Computed values

We ran r²SCAN with HSE06 band edges on Al on Ti's site in Ca3Ti2O7 [Cmc21] (in the growth that favours it most) and found that its formation energy E_f of the defect with charge 0 for a Fermi level at the top of the valence band is 1.28 eV.